Calculated properties

The (110) surface of B2 MnPd (space group Pm-3m) (8.7 Å film) was studied in r²SCAN (remark: not the ground state), where its density of electronic states g(E) within roughly 0.2 eV on either side of the Fermi level equals 0.483 states/eV per atom, its spin polarisation in the vicinity of the Fermi level equals -43.35 % and its highest spin magnetic moment among all atomic sites equals 4.244 Bohr magnetons.

Within DFT-LDA, TiTa3NbC5(010) surface (space group Imm2) (film thickness 8.9 Å) (remark: doubtful) is found to have a density of electronic states g(E) within roughly 0.2 eV on either side of the Fermi level of 0.292 states/eV per atom.

B1 hafnium nitride(110) surface (film thickness 12.7 Å) was studied in BLYP, where its density of electronic states g(E) within roughly 0.2 eV on either side of the Fermi level equals 0.437 states/eV per atom.

Within revPBE, tungsten diphosphide (WP2) (space group Cmc21) is found to have a density of electronic states g(E) within roughly 0.2 eV on either side of the Fermi level of 0.177 states/eV per atom.

Within DFT-LDA, the (110) surface plane of titanium aluminide (TiAl) (space group Pmmm) (film thickness 4.7 Å) is found to have a density of electronic states g(E) within roughly 0.2 eV on either side of the Fermi level of 1.308 states/eV per atom.

rock-salt tantalum carbide(110) surface (film thickness 4.8 Å) was studied in GGA-PBEsol, where its density of electronic states g(E) within roughly 0.2 eV on either side of the Fermi level equals 0.666 states/eV per atom.

Within PW91, trigonal dititanium carbide(11-20) surface (space group R-3m) (film thickness 7.7 Å) is found to have a density of electronic states g(E) within roughly 0.2 eV on either side of the Fermi level of 1.060 states/eV per atom.

Within r²SCAN, CuAl3(010) surface (space group C2/m) (film thickness 7.0 Å) is found to have a density of electronic states g(E) within roughly 0.2 eV on either side of the Fermi level of 0.365 states/eV per atom.

Within GGA-PBE, CoNiSi2(110) surface (space group Pmm2) (film thickness 8.7 Å) is found to have a density of electronic states g(E) within roughly 0.2 eV on either side of the Fermi level of 0.569 states/eV per atom.

ZrN (space group P63/mmc) was studied in r²SCAN, where its density of electronic states g(E) within roughly 0.2 eV on either side of the Fermi level equals 0.253 states/eV per atom.

Within AM05, TiNbRu2(110) surface (space group P4/mmm) (film thickness 6.5 Å) (remark: doubtful) is found to have a density of electronic states g(E) within roughly 0.2 eV on either side of the Fermi level of 0.765 states/eV per atom.

Within GGA-PBEsol, L12 PtFe3(111) surface (film thickness 4.3 Å) is found to have a density of electronic states g(E) within roughly 0.2 eV on either side of the Fermi level of 1.185 states/eV per atom, a spin polarisation in the vicinity of the Fermi level of -64.10 % and a highest spin magnetic moment among all atomic sites of 2.988 Bohr magnetons.